ZnBeTe2 in Cm / r²SCAN+rVV10 / u<sub>rms</sub>(Zn) along b at 298 K: 0.114 angstrom / √⟨u_c²⟩ of Zn at 298 K: 0.109 angstrom / square root of the a-axis mean-square displacement of Be at 298 K: 0.105 angstrom / u<sub>rms</sub>(Be) along b at 298 K: 0.110 angstrom / √⟨u_c²⟩ of Be at 298 K: 0.109 angstrom
Zn(OH)<sub>2</sub> in P2<sub>1</sub>2<sub>1</sub>2<sub>1</sub> / r2SCAN / square root of the a-axis mean-square displacement of Zn at 298 K: 0.112 angstrom / u<sub>rms</sub>(Zn) along b at 298 K: 0.110 angstrom / √⟨u_c²⟩ of Zn at 298 K: 0.114 angstrom / square root of the a-axis mean-square displacement of O at 298 K: 0.114 angstrom / u<sub>rms</sub>(O) along b at 298 K: 0.113 angstrom / √⟨u_c²⟩ of O at 298 K: 0.123 angstrom